Q: What does HSE06 give for a Li antisite on the Pt site (Li_Pt) in trigonal Li₂Pt(IO₃)₆ (P3, no. 143) (remark: further charges may be stable)?
A: The transition level (1−/3−) above E_v is 1.25 eV and the transition level (1−/3−) below E_c is 2.29 eV.

Task: estimate the HSE06 result for the H interstitial (Hᵢ) in monoclinic Sr₃Al₂P₄ (C2/c, no. 15).
Answer: transition level (1+/1−) above E_v 1.38 eV and transition level (1+/1−) below E_c 0.60 eV

Q: What does HSE06 give for a S vacancy (V_S) in tetragonal Mg₂Cd₃TeS₄ (I4̄m2, no. 119) (site 4f at 0 0.5 0.64) (remark: further charges may be stable)?
A: The transition level (2+/0) above E_v is 0.69 eV and the transition level (2+/0) below E_c is 1.08 eV.

Q: What does HSE06 give for Al on Zr's site next to Ta on Hf's site in HfZrO4 (Pc) (an ordered alloy) (remark: some electrons of Al_Zr–Ta_Hf(-3) may be the host's own)?
A: The triple acceptor level (2−/3−) above E_v is 5.22 eV and the triple acceptor level (2−/3−) below E_c is 0.36 eV.

Q: What does r²SCAN+rVV10 with HSE06 band edges give for a substitutional C impurity at the As site (C_As) in tetragonal AgIn₂AsS₂ (I4̄m2, no. 119)?
A: The acceptor level (0/1−) above E_v is 0.06 eV and the acceptor level (0/1−) below E_c is 0.74 eV.

Q: What does HSE06 give for a substitutional As impurity at the Si site (As_Si) in X1-La₂SiO₅?
A: The transition level (1+/1−) above E_v is 3.57 eV, the transition level (1+/1−) below E_c is 2.66 eV, the transition level (1−/3−) above E_v is 4.90 eV and the transition level (1−/3−) below E_c is 1.34 eV.

Q: What does r²SCAN with HSE06 band edges give for the H interstitial (Hᵢ) in monoclinic CuZnGaSe₃ (Cm, no. 8)?
A: The transition level (1+/1−) above E_v is 0.84 eV and the transition level (1+/1−) below E_c is 0.35 eV.

Q: What does HSE06 give for Zr on Ba's site in perovskite BaZrS3 (Pnma) (remark: further charges may be stable)?
A: The double donor level (2+/1+) above E_v is 1.81 eV, the double donor level (2+/1+) below E_c is 0.00 eV, the donor level (1+/0) above E_v is 1.81 eV and the donor level (1+/0) below E_c is 0.00 eV.

Task: estimate the r²SCAN+rVV10 with HSE06 band edges result for a Ga vacancy (V_Ga) in tetragonal Ga₂TeSe₂ (I4₁md, no. 109).
Answer: donor level (1+/0) above E_v 0.59 eV, donor level (1+/0) below E_c 1.94 eV, acceptor level (0/1−) above E_v 0.67 eV, acceptor level (0/1−) below E_c 1.86 eV, double acceptor level (1−/2−) above E_v 1.79 eV and double acceptor level (1−/2−) below E_c 0.73 eV

Task: estimate the r²SCAN result for a substitutional W impurity at the Hf site (W_Hf) in ferroelectric orthorhombic HfO₂.
Answer: double donor level (2+/1+) above E_v 2.40 eV, donor level (1+/0) above E_v 2.75 eV, acceptor level (0/1−) above E_v 4.10 eV and transition level (1−/3−) above E_v 4.28 eV

Task: estimate the r²SCAN with HSE06 band edges result for the H interstitial (Hᵢ) in monoclinic Cu₂HgGeSeS₃ (Cm, no. 8).
Answer: donor level (1+/0) above E_v 0.94 eV and donor level (1+/0) below E_c 0.01 eV

Q: What does DD-RSH-CAM give for a S vacancy (V_S) in rhombohedral TlNdS₂ (R3̄m, no. 166) (remark: 4f levels left out)?
A: The double donor level (2+/1+) above E_v is 1.34 eV, the double donor level (2+/1+) below E_c is 1.04 eV, the donor level (1+/0) above E_v is 1.49 eV and the donor level (1+/0) below E_c is 0.89 eV.

Q: What does DD-RSH-CAM give for O on P's site in β-ZnP2 (P21/c) (site 4e at 0.08 0.74 0.89)?
A: The donor level (1+/0) above E_v is 0.36 eV, the donor level (1+/0) below E_c is 1.10 eV, the acceptor level (0/1−) above E_v is 0.95 eV and the acceptor level (0/1−) below E_c is 0.51 eV.

Task: estimate the DD-RSH-CAM result for the H interstitial (Hᵢ) in monoclinic GaAl₃N₄ (Pm, no. 6).
Answer: transition level (1+/1−) above E_v 3.66 eV and transition level (1+/1−) below E_c 2.04 eV

Q: What does HSE06 give for interstitial Cl in Cs2NaErCl6 (Fm-3m) (remark: 4f levels left out)?
A: The donor level (1+/0) above E_v is 1.57 eV, the donor level (1+/0) below E_c is 5.14 eV, the acceptor level (0/1−) above E_v is 1.94 eV and the acceptor level (0/1−) below E_c is 4.78 eV.

Q: What does HSE06 give for interstitial H in CaCuP (P63/mmc)?
A: The acceptor level (0/1−) above E_v is 0.01 eV and the acceptor level (0/1−) below E_c is 0.40 eV.